Computed values

Fe₂SSe, sheet, -1.5% uniaxial strain along the shortest lattice vector by DFT-PBE (remark: doubtful) => E_strained − E_unstrained 0.843 meV/atom
AlGaCu (space group Fmmm), (001) plane strained biaxially by +1.5% by DFT-PBEsol => lattice parameter a 4.944 Å, unit-cell parameter b 8.626 Å, cell parameter along the c axis 8.412 Å, density 5.934 g/cm^3, mean distance to the closest neighbouring atom 2.546 Å, distance from gallium to the closest atom in its first coordination shell 2.606 Å
VW3 (space group Cmmm), +2.4% biaxial strain in the (010) plane by DFT-r2SCAN => lattice parameter a 3.202 Å, unit-cell parameter b 4.364 Å, cell parameter along the c axis 8.960 Å, density 15.98 g/cm^3, mean distance to the closest neighbouring atom 2.706 Å, distance from tungsten to the closest atom in its first coordination shell 2.706 Å
TiMoSi4 (space group F222) by DFT-PBEsol => lattice parameter a 4.653 Å, unit-cell parameter b 8.183 Å, cell parameter along the c axis 8.518 Å, density 5.246 g/cm^3, mean distance to the closest neighbouring atom 2.503 Å, distance from titanium to the closest atom in its first coordination shell 2.534 Å
Ni₂Ta₃Si (space group Fd3̄m) by DFT-PBE => net magnetization 0.00 μ_B/atom
CuLaAsCl (space group R3m) by PET-MAD-S 1.6 (machine-learned potential) => average volume per atom 33.3 Å³/atom
skutterudite Ru₄LaP₁₂, (111) plane strained biaxially by -2.4% by DFT-r2SCAN => theoretical energy band gap 0.00 eV; vs lab value: unstrained Ru4LaP12 (filled skutterudite, Im-3): band gap 0 eV (a metal, no gap)
SnNi₂Ru (space group Fm3̄m) by SCAN => average volume per atom 13.2 Å³/atom